Simulation summary

Compound  Symmetry  Theory  Surface energy γ [J/m^2]
(101)-oriented BaCuGa surface  No. 109  DFT-r2SCAN  0.7
(001)-oriented LiLa3SnTe3 surface  No. 11  r2SCAN+rVV10  0.3